Computed values

crystal	space group	system	theory	remark	ΔE$_{f}$ [eV]	experimental value
Al$_{2}$In$_{3}$P$_{3}$As$_{2}$	Cm	neutral antisite phosphorus on the indium sublattice (site 2 of 3), 30-atom cell, from the pure elements	PET-OMAD-S+D3(BJ) (machine-learned potential)	-	1.89	-
Zn$_{3}$MgO$_{4}$	P3m1	neutral missing oxygen atom (site 3 of 4), 32-atom cell, from the pure elements	MACE-MPA-0 (machine-learned potential)	-	5.93	-
TaWS2Se2	P-6m2	neutral Ta-on-W antisite, 24-atom cell, from the pure elements	MACE-MPA-0 (machine-learned potential)	doubtful: it includes the strain energy of another functional's geometry	-0.95	-
Nb$_{3}$CN$_{2}$	R32	neutral missing niobium atom, 24-atom cell, from the pure elements	DFT-LDA	-	4.66	-
CuSrSb	P6$_{3}$/mmc	neutral missing antimony atom, 24-atom cell, from the pure elements	DFT (PBEsol)	-	3.56	-
HfMoSe3Te	P3m1	neutral antisite Se on the Hf sublattice (Se_Hf), 24-atom cell, from the pure elements	rev-vdW-DF2	-	2.86	-
Si$_{2}$GeSn	P3m1	neutral antisite tin on the silicon sublattice (next to 3 Ge and 1 Si), 32-atom cell, from the pure elements	DFT (PBEsol)	-	0.16	-
InSc$_{3}$N$_{4}$	C2/m	neutral missing scandium atom (site 1 of 4), 32-atom cell, from the pure elements	SevenNet-l3i5 (machine-learned potential)	-	6.94	-
body-centered cubic Au	-	neutral single vacancy, 32-atom cell, from the pure elements	r2SCAN+D4	doubtful: it includes the strain energy of another functional's geometry	0.77	Au (Fm-3m): vacancy formation energy = 0.98 eV (extrapolated to zero specimen radius, quenching)
InAl$_{3}$N$_{4}$	P$\bar{4}$3m	neutral antisite aluminum on the indium sublattice, 32-atom cell, from the pure elements	MACE-MPA-0+D3(BJ) (machine-learned potential)	-	-3.24	-
Cd$_{8}$Au$_{5}$	I$\bar{4}$3m	neutral antisite cadmium on the gold sublattice (13-fold site), 26-atom cell, Au-rich	r2SCAN+D3(BJ)	doubtful: it includes the strain energy of another functional's geometry	0.25	-
NbWSSe3	P3m1	neutral W-on-Se antisite (site 2 of 3), 24-atom cell, from the pure elements	PET-MAD-S 1.6 (machine-learned potential)	doubtful: it includes the strain energy of another functional's geometry	4.78	-
Sn2SSe3	Pm	neutral Sn-on-S antisite, 24-atom cell, from the pure elements	PBE+D3(BJ)	-	1.29	-
AlNiCoRu	F$\bar{4}$3m	neutral antisite aluminum on the nickel sublattice, 32-atom cell, from the pure elements	DFT (PBEsol)	-	-1.90	-
cubic perovskite MgKF$_{3}$	-	neutral oxygen interstitial, 40-atom cell, from the pure elements	SevenNet-0+D3(BJ) (machine-learned potential)	-	3.20	-
chalcopyrite SnMgP$_{2}$	-	neutral antisite magnesium on the tin sublattice, 32-atom cell, from the pure elements	MACE-MPA-0+D3(BJ) (machine-learned potential)	-	-0.17	-
MnK$_{6}$Se$_{4}$	P6$_{3}$mc	neutral missing selenium atom (7-fold site), 44-atom cell, from the pure elements	PET-OMat-S (machine-learned potential)	-	3.76	-
SiGe	Pmna	neutral Ge interstitial, under -3% of biaxial strain in the (001) plane, 32-atom cell, Ge-rich	PET-MAD-S 1.6 (machine-learned potential)	-	4.68	-
MoWSeTe$_{3}$	P3m1	neutral antisite tungsten on the molybdenum sublattice, 24-atom cell, from the pure elements	DFT-LDA	doubtful: it includes the strain energy of another functional's geometry	0.59	-
Al$_{3}$In$_{4}$P$_{5}$As$_{2}$	Cm	neutral antisite phosphorus on the arsenic sublattice (next to 1 Al and 3 In), 42-atom cell, from the pure elements	DFT (PBE)	doubtful: it includes the strain energy of another functional's geometry	-0.32	-
ZnHgMg$_{2}$O$_{4}$	P4/mmm	neutral missing oxygen atom (next to 2 Hg and 4 Mg), 32-atom cell, from the pure elements	r2SCAN meta-GGA	-	1.23	-
α-NaH2N	Fddd	neutral H vacancy, 32-atom cell, from the pure elements	PBE+D3(BJ)	doubtful: it includes the strain energy of another functional's geometry	2.44	-
AlGa$_{4}$InAs$_{6}$	P3m1	neutral arsenic interstitial, 36-atom cell, from the pure elements	DFT-LDA	doubtful: it includes the strain energy of another functional's geometry	2.19	-
MgGeN$_{2}$	R$\bar{3}$m	neutral missing nitrogen atom, 28-atom cell, from the pure elements	PBE+D3(BJ)	doubtful: it includes the strain energy of another functional's geometry	3.68	-
AgY	Pm-3m	neutral Y-on-Ag antisite, 32-atom cell, Y-rich	DFT (PBEsol)	-	1.13	-
SnSi3O8	Cmmm	neutral Si vacancy (site 1 of 2), 24-atom cell, from the pure elements	r2SCAN meta-GGA	-	14.01	-
Ga$_{3}$PO$_{7}$	R3m	neutral missing gallium atom, 33-atom cell, from the pure elements	DFT (PBE)	-	9.52	-
SnAlZr$_{6}$	Pm$\bar{3}$	neutral antisite zirconium on the tin sublattice, 32-atom cell, from the pure elements	PET-MAD-S 1.6 (machine-learned potential)	-	2.06	-
SiGe$_{2}$	P3m1	neutral missing germanium atom (site 2 of 8), 36-atom cell, Ge-rich	MACE-MPA-0 (machine-learned potential)	-	2.67	-
ZnMg$_{2}$PAs	P3m1	neutral antisite zinc on the phosphorus sublattice, 30-atom cell, from the pure elements	DFT (PBE)	-	3.09	-
ZnMgO$_{2}$	P3m1	neutral missing magnesium atom, under -1% of biaxial strain in the (0001) plane, 36-atom cell, from the pure elements	MACE-MPA-0+D3(BJ) (machine-learned potential)	-	7.04	-
Ge$_{2}$Si$_{5}$C	Pmm2	neutral missing silicon atom (site 3 of 3), 32-atom cell, from the pure elements	MACE-MPA-0 (machine-learned potential)	-	1.22	-